Computed values

Ga5Al7O18 (#1) by G0W0@r²SCAN, before the exciton → calculated E_g (G0W0, no excitonic correction) 7.40 eV
BaAuF7 (#2) by r²SCAN → mass per unit volume 5.89 g/cm^3, energy relative to competing phases -49 meV/atom, cohesive energy 3.46 eV atom⁻¹
Al3VO6 (R-3) by PBE → total magnetic moment per atom 0.0 μ_B/atom
TiHCl2 (C2/m) by r²SCAN+U → total magnetic moment per atom 0.0 μ_B/atom